Computed values

- Y3RhSi3 (P-1), neutral Y vacancy (16-fold site), 28-atom cell: HSE06 hybrid DFT density of states N(E) averaged over approximately E$_F$ ± 0.4 eV 0.457 states/eV per atom
- calcium disilicide (I4$_1$/amd), strontium on the calcium site, on 1 of 18 sublattice sites: r2SCAN meta-GGA density of states N(E) averaged over approximately E$_F$ ± 0.4 eV 0.265 states/eV per atom
- Al3 Ni2 V1 (P4/mmm), neutral vacant aluminum site (13-fold site), cell size N$_{atoms}$ = 24: DFT (PBEsol) density of states N(E) averaged over approximately E$_F$ ± 0.4 eV 0.621 states/eV per atom
- Ca4GaP (P4/mmm): HSE06 hybrid DFT density of states N(E) averaged over approximately E$_F$ ± 0.4 eV 0.302 states/eV per atom, G$_{Hill}$ 22.21 GPa, VRH-averaged elastic modulus E 55.10 GPa, elastic tensor component C$_{11}$ 63.85 GPa, elastic tensor component C$_{12}$ 33.49 GPa, elastic tensor component C$_{13}$ 10.50 GPa
- Ag4Zn (C2/m), Mg substituting for Zn, 1 in 7: DFT (PBEsol) density of states N(E) averaged over approximately E$_F$ ± 0.4 eV 0.265 states/eV per atom
- Cr3Si-type Mo$_3$Pt, iridium on the platinum site, x_Ir = 25%: r2SCAN+SOC (remark: doubtful) density of states N(E) averaged over approximately E$_F$ ± 0.4 eV 0.996 states/eV per atom
- Fe4 Ni3 Pd2 Pt1 (P4mm), chromium on the iron site (site 4 of 4), x_Cr = 25%: MS-B86bl density of states N(E) averaged over approximately E$_F$ ± 0.4 eV 0.862 states/eV per atom, spin polarization around the Fermi energy -22.54 %, total spin magnetic moment of the cell 13.1 μ_B, maximum site-projected spin moment 3.040 μ_B
- Rb2RhF6 (P-3m1), Sr substituting for Rb, 1 in 6: DFT (PBEsol) density of states N(E) averaged over approximately E$_F$ ± 0.4 eV 0.640 states/eV per atom, spin polarization around the Fermi energy -39.36 %, total spin magnetic moment of the cell 2 μ_B, maximum site-projected spin moment 0.406 μ_B
- Y3SeS2 (P-3m1), neutral N interstitial, 24-atom cell: MS-B86bl density of states N(E) averaged over approximately E$_F$ ± 0.4 eV 0.383 states/eV per atom
- Ba4As (R-3m), Rb substituting for Ba (12-fold site), 1 in 28: HSE06 hybrid DFT density of states N(E) averaged over approximately E$_F$ ± 0.4 eV 0.868 states/eV per atom
- Mo8 Pt3 W1 (P2/m), neutral platinum-on-molybdenum antisite defect (site 5 of 5), cell size N$_{atoms}$ = 24: v2-sregTM density of states N(E) averaged over approximately E$_F$ ± 0.4 eV 0.788 states/eV per atom
- Au1 Br2 Se6 (P$\bar{1}$), neutral selenium-on-bromine antisite defect, cell size N$_{atoms}$ = 27: r2SCAN meta-GGA (remark: doubtful: the average over energy may be far from the value at the Fermi level itself, and can even change the other way) density of states N(E) averaged over approximately E$_F$ ± 0.4 eV 0.298 states/eV per atom
- Ce4 Cu3 In2 Pt1 (Amm2): r2SCAN meta-GGA (remark: doubtful: the average over energy may be far from the value at the Fermi level itself, and can even change the other way) density of states N(E) averaged over approximately E$_F$ ± 0.4 eV 3.418 states/eV per atom
- Al1 In3 La12 (P4/mmm): N12 density of states N(E) averaged over approximately E$_F$ ± 0.4 eV 1.484 states/eV per atom
- In2 Pd1 Y6 (P$\bar{6}$2m), lutetium on the yttrium site (14-fold site), on 1 of 18 sublattice sites: rev-vdW-DF2 density of states N(E) averaged over approximately E$_F$ ± 0.4 eV 1.398 states/eV per atom
- Ga1 Si1 Zr4 (I422): r2SCAN+SOC density of states N(E) averaged over approximately E$_F$ ± 0.4 eV 0.764 states/eV per atom
- As3 Nb8 P5 (Pmm2), tantalum on the niobium site (site 8 of 8), x_Ta = 6.25%: r2SCAN meta-GGA density of states N(E) averaged over approximately E$_F$ ± 0.4 eV 0.241 states/eV per atom
- Ca3Cu7Mg2 (R-3m): r2SCAN meta-GGA density of states N(E) averaged over approximately E$_F$ ± 0.4 eV 0.484 states/eV per atom
- Ga1 Pt1 Zr4 (I422): DFT (PBEsol) density of states N(E) averaged over approximately E$_F$ ± 0.4 eV 1.065 states/eV per atom
- Fe1 P1 Ta4 (P4/mcc), platinum on the iron site, on 1 of 4 sublattice sites: r2SCAN meta-GGA density of states N(E) averaged over approximately E$_F$ ± 0.4 eV 0.718 states/eV per atom
- Te6 V1 Zr2, neutral vacant tellurium site (next to 3 Zr) in a sheet, cell size N$_{atoms}$ = 27: r2SCAN meta-GGA density of states N(E) averaged over approximately E$_F$ ± 0.4 eV 0.349 states/eV per atom, spin polarization around the Fermi energy 55.41 %, maximum site-projected spin moment 2.105 μ_B
- La1 Pd6 Sb1 (P4/mmm): r2SCAN meta-GGA density of states N(E) averaged over approximately E$_F$ ± 0.4 eV 0.358 states/eV per atom
- Zr3C2Sn (P63/mmc), neutral Zr vacancy (6-fold site), 36-atom cell: r2SCAN meta-GGA density of states N(E) averaged over approximately E$_F$ ± 0.4 eV 0.289 states/eV per atom
- Ca2 Cu2 Mg1 (P$\bar{3}$m1), neutral vacant copper site, cell size N$_{atoms}$ = 30: r2SCAN meta-GGA density of states N(E) averaged over approximately E$_F$ ± 0.4 eV 0.622 states/eV per atom
- P2 Sb1 Sr4 (I$\bar{4}$2d): rMS-RPBEl density of states N(E) averaged over approximately E$_F$ ± 0.4 eV 0.770 states/eV per atom
- NbCrN (P4/nmm), Al substituting for Cr, 1 in 8: HSE06 hybrid DFT density of states N(E) averaged over approximately E$_F$ ± 0.4 eV 0.265 states/eV per atom
- Mn8 Nb3 W1 (P3m1): HSE06 hybrid DFT (remark: doubtful: the cell isn't fully relaxed) density of states N(E) averaged over approximately E$_F$ ± 0.4 eV 0.855 states/eV per atom
- Y2Pt2Bi (P4/mbm), Lu substituting for Y, 1 in 12: optB88-vdW (remark: doubtful) density of states N(E) averaged over approximately E$_F$ ± 0.4 eV 0.423 states/eV per atom
- AlB2-type CrB2 (P6/mmm), Sn substituting for Cr, 5.56% Sn: HSE12s density of states N(E) averaged over approximately E$_F$ ± 0.4 eV 0.179 states/eV per atom, spin polarization around the Fermi energy 1.20 %, total spin magnetic moment of the cell 42.58 μ_B, maximum site-projected spin moment 2.798 μ_B
- NpAsSe (P4/nmm), neutral Np vacancy, 24-atom cell: DFT-LDA density of states N(E) averaged over approximately E$_F$ ± 0.4 eV 1.837 states/eV per atom, spin polarization around the Fermi energy 85.51 %, total spin magnetic moment of the cell 22.66 μ_B, maximum site-projected spin moment 3.130 μ_B
- HfWAg (P4/nmm): BEEF-vdW density of states N(E) averaged over approximately E$_F$ ± 0.4 eV 0.475 states/eV per atom
- Co1 Ir3 La2 Si4 (P$\bar{4}$m2), zirconium on the lanthanum site, on 1 of 6 sublattice sites: DFT (PBEsol) (remark: doubtful: it relaxed to a cell whose proportions differ from the given one's by over 8%) density of states N(E) averaged over approximately E$_F$ ± 0.4 eV 0.494 states/eV per atom